{"compound": "BH/Ni(111) adsorption system", "method": "rev-vdW-DF2", "shortest adsorbate-to-substrate B–Ni bond distance [Å]": 1.96, "d(B–H) in the adsorbate [Å]": 1.20}